Simulation summary

When marcasite-type RuN2 is calculated with HSE, the computed VBM–CBM gap is 0.00 eV.